DFT results

Within r²SCAN on HSE06 geometries, the (P_{Si}–P_{Si}) defect complex in β-Si3N4 (charge -1, spin 1/2, about C1 symmetry, nucleus: N with 2 Si at 1.73 Å and 1 P at 1.76 Å, 1.76 Å from the atom with the most spin) (remark: this charge is never the stable one; in a test radical the isotropic part was over 25% off the all-electron value) is found to have an a_iso(¹⁴N) of 3.44 MHz and a nitrogen-14 anisotropic hyperfine parameter (A∥ − a)/2 of 2.70 MHz. Within DD-PBE0 on HSE06 geometries, the (F_{N}–V_{Ga}) defect complex in wurtzite GaN (P63mc) (charge +1, spin 1, about Cs symmetry, nucleus: N with 3 Ga at 1.92 to 1.93 Å, with the most spin, mean of 2 alike) (remark: the ground state is unsure) is found to have an a_iso(¹⁴N) of 16.4 MHz, a nitrogen-14 anisotropic hyperfine parameter (A∥ − a)/2 of 18.2 MHz, an e²Qq/h (¹⁴N) of 3.87 MHz and a spin-up minus spin-down electron count in the atom's Voronoi cell of 0.797 electrons. V_{Al} in wurtzite AlN (charge -2, spin 1/2, about Cs symmetry, nucleus: N with 3 Al at 1.79 to 1.80 Å, 3.48 Å from the atom with the most spin, mean of 2 alike) was studied in r²SCAN on HSE06 geometries (remark: in a test radical the isotropic part was over 25% off the all-electron value), where its a_iso(¹⁴N) equals 4.00 MHz and its nitrogen-14 anisotropic hyperfine parameter (A∥ − a)/2 equals 2.62 MHz.